* hydroxylated (0001) surface of α-Al2O3 with a bridging OH density of 15.3 nm⁻², C atom (in C9H24HfN3; bonded to 2 H, N and C; one of 3 alike) of the adsorbed product of the step O-H* + Hf(NEtMe)4 → O-Hf(NEtMe)3* + HNEtMe, coverage 0.73 per nm²: r2SCAN ΔSCF on r2SCAN+rVV10 geometries (remark: its lab check passed, but had no case like this; the product may have lower forms) EB(C 1s) (adsorbate-free surface E_vac = 0, calibrated to one experimental line) 289.26 eV
* adsorbate-free Ru(0001), C atom (in C14H16Ru; bonded to 2 C and Ru, and to Ru of the surface) of reacted Ru(EtCp)2 (split into C14H16Ru (on Ru) and 2 × H (on Ru)), coverage 0.99 per nm²: RPBE ΔSCF on r2SCAN+rVV10 geometries (remark: its lab check passed, but had no case like this; other products may be lower) EB(C 1s) (EF = 0, calibrated to one experimental line) 284.18 eV
* adsorbate-free Mo(110), C atom (bonded to 3 H and N; 5.1 Å above the adsorbate-free surface's top heavy atom; one of 4 alike) of intact adsorbed Sn(NMe2)4, coverage 0.89 per nm²: RPBE ΔSCF on r2SCAN+rVV10 geometries (remark: its lab check passed, but had no case like this; at best metastable, as a reacted form is lower; the hole is probably overscreened in this small cell; a charge-transfer final state, so the main line may lie higher) EB(C 1s) (EF = 0, calibrated to one experimental line) 285.62 eV
* hydroxyl-covered monoclinic HfO2(-111) with OH densities of 2.3 nm⁻² (terminal) and 2.3 nm⁻² (bridging), C atom (in C13H17HfO; bonded to 3 C and Hf; one of 2 alike) of the adsorbed product of the step O-H* + Hf(MeCp)2Me(OMe) → O-Hf(MeCp)2(OMe)* + CH4, coverage 0.76 per nm²: r2SCAN ΔSCF on r2SCAN+rVV10 geometries (remark: its lab check passed, but had no case like this; the product may have lower forms) EB(C 1s) (adsorbate-free surface E_vac = 0, calibrated to one experimental line) 289.93 eV
* bare Ir(111), C atom (in C14H17Ru; bonded to 3 C, and to Ir of the surface) of reacted Ru(EtCp)2 (split into C14H17Ru (on Ir) and H (on Ir)), coverage 0.98 per nm²: r2SCAN ΔSCF on r2SCAN+rVV10 geometries (remark: its lab check passed, but had no case like this; other products may be lower) EB(C 1s) (EF = 0, calibrated to one experimental line) 284.34 eV
* α-cristobalite SiO2 (101) with silanol number αOH = 4.9 nm⁻² (single silanols), C atom (in a molecule with no bond to the surface; bonded to 2 H, O and C; one of 4 alike) of intact adsorbed Si(OEt)4, coverage 0.61 per nm²: PBEsol ΔSCF on r2SCAN+rVV10 geometries (remark: its lab check passed, but had no case like this) EB(C 1s) (adsorbate-free surface E_vac = 0, calibrated to one experimental line) 292.40 eV
* bare m-ZrO2(-111) surface, C atom (in C6H18N3Zr; bonded to 3 H and N; C-N 1.46 Å) of reacted Zr(NMe2)4 (split into C6H18N3Zr (on O and Zr) and C2H6N (on Zr)), coverage 0.75 per nm²: r2SCAN ΔSCF on r2SCAN+rVV10 geometries (remark: its lab check passed, but had no case like this; other products may be lower) EB(C 1s) (adsorbate-free surface E_vac = 0, calibrated to one experimental line) 289.97 eV
* CoSi2(111) without adsorbates, its outer trilayer consisting of one Co plane between two Si planes, C atom (bonded to 3 H and Pt; 5.5 Å above the adsorbate-free surface's top heavy atom; one of 2 alike) of intact adsorbed Pt(MeCp)Me3, coverage 0.91 per nm²: PBEsol ΔSCF on r2SCAN+rVV10 geometries (remark: its lab check passed, but had no case like this; a charge-transfer final state, so the main line may lie higher) EB(C 1s) (EF = 0, calibrated to one experimental line) 284.32 eV
* clean a-InGaZnO4 slab, C atom (bonded to 3 H and Ga; C-Ga 2.01 Å) of intact adsorbed GaMe3, coverage 0.86 per nm²: r2SCAN ΔSCF on r2SCAN+rVV10 geometries (remark: its lab check passed, but had no case like this; one small patch, and a learned potential made the glass; at best metastable, as a reacted form is lower) EB(C 1s) (adsorbate-free surface E_vac = 0, calibrated to one experimental line) 289.28 eV
* clean Si(100)-p(2×2) with buckled dimers, C atom (in C9H24HfN3; bonded to 3 H and N; one of 3 alike) of the adsorbed product of the step Hf(NEtMe)4 → Hf(NEtMe)3* + NEtMe*, coverage 0.85 per nm²: HSE06 ΔSCF on r2SCAN+rVV10 geometries (remark: its lab check passed, but had no case like this; the product may have lower forms) EB(C 1s) (adsorbate-free surface E_vac = 0, calibrated to one experimental line) 290.98 eV
* bare β-Si3N4(0001), C atom (bonded to 2 O and C, and to N of the surface) of intact adsorbed acetic acid, coverage 0.67 per nm²: PBEsol ΔSCF on r2SCAN+rVV10 geometries (remark: its lab check passed, but had no case like this; the surface is metastable, as it has a lower form; at best metastable, as a reacted form is lower) EB(C 1s) (adsorbate-free surface E_vac = 0, calibrated to one experimental line) 294.54 eV
* bare NiAl (110) substrate, C atom (bonded to 3 H and Al; one of 2 alike) of intact adsorbed AlMe2(OiPr), coverage 1.08 per nm²: RPBE ΔSCF on r2SCAN+rVV10 geometries (remark: its lab check passed, but had no case like this) EB(C 1s) (EF = 0, calibrated to one experimental line) 282.97 eV
* bare TiN (100) substrate, C atom (bonded to 2 H, C and Si) of intact adsorbed Si(nPr)Cl3, coverage 0.86 per nm²: RPBE ΔSCF on r2SCAN+rVV10 geometries (remark: its lab check passed, but had no case like this; at best metastable, as a reacted form is lower; a bond of the surface opens; the hole is probably overscreened in this small cell) EB(C 1s) (EF = 0, calibrated to one experimental line) 285.06 eV
* pristine NiSi(010) in the Pnma setting with b as the smallest lattice parameter, C atom (bonded to H, C and S, and to Si of the surface) of intact adsorbed thiophene, coverage 0.89 per nm²: RPBE ΔSCF on r2SCAN+rVV10 geometries (remark: its lab check passed, but had no case like this; the thin slab distorts; the surface is metastable, as it has a lower form) EB(C 1s) (EF = 0, calibrated to one experimental line) 284.85 eV
* bare MgO (100) substrate, C atom (bonded to H, 2 C and Zr; one of 5 alike) of intact adsorbed ZrCp(NMe2)3, coverage 0.71 per nm²: r2SCAN ΔSCF on r2SCAN+rVV10 geometries (remark: its lab check passed, but had no case like this; a bond of the surface opens) EB(C 1s) (adsorbate-free surface E_vac = 0, calibrated to one experimental line) 288.97 eV
* bare RuAl (110) substrate, C atom (bonded to 3 H and B, and to Ru of the surface; one of 2 alike) of intact adsorbed BMe3, coverage 1.00 per nm²: r2SCAN ΔSCF on r2SCAN+rVV10 geometries (remark: its lab check passed, but had no case like this) EB(C 1s) (EF = 0, calibrated to one experimental line) 283.64 eV
* gaseous aniline, C atom (bonded to H and 2 C; C-C 1.39 Å; the lower in binding energy of 2 such), isolated molecule: HSE06 ΔSCF on r2SCAN+rVV10 geometries C 1s XPS binding energy on the vacuum scale with single-line experimental calibration 289.75 eV, carbon 1s core-electron binding energy shift (ΔCEBE) from C bonded to 4 H in gaseous CH4 -1.09 eV
* gaseous methoxo(methyl)bis(methylcyclopentadienyl)hafnium (Hf(MeCp)2Me(OMe)), C atom (bonded to 3 H and C; one of 2 alike), isolated molecule: r2SCAN ΔSCF on r2SCAN+rVV10 geometries (remark: its lab check passed, but lacked some of these elements) C 1s XPS binding energy on the vacuum scale with single-line experimental calibration 290.45 eV, carbon 1s core-electron binding energy shift (ΔCEBE) from C bonded to 4 H in gaseous CH4 -0.39 eV, C 1s binding-energy shift excluding final-state relaxation, relative to C coordinated to 4 H in gaseous CH4 0.45 eV, screening contribution to the C 1s binding energy shift with respect to C bound to 4 H atoms in gaseous CH4 -0.84 eV
* clean Ge(100)-p(2×2) with buckled dimers, C atom (in C2H6In; bonded to 3 H and In; one of 2 alike) of reacted InMe3 (split into C2H6In (on Ge) and CH3 (on Ge)), coverage 0.78 per nm²: HSE06 ΔSCF on r2SCAN+rVV10 geometries (remark: its lab check passed, but had no case like this; other products may be lower) EB(C 1s) (adsorbate-free surface E_vac = 0, calibrated to one experimental line) 288.48 eV
* bixbyite (Ia-3) In2O3 with a hydroxylated (111) face carrying bridging OH at an areal density of 3.4 nm⁻², C atom (in C6H18HfN3; bonded to 3 H and N; one of 6 alike) of the adsorbed product of the step O-H* + Hf(NMe2)4 → O-Hf(NMe2)3* + HNMe2, coverage 0.56 per nm²: HSE06 ΔSCF on r2SCAN+rVV10 geometries (remark: its lab check passed, but had no case like this; the product may have lower forms) EB(C 1s) (adsorbate-free surface E_vac = 0, calibrated to one experimental line) 289.57 eV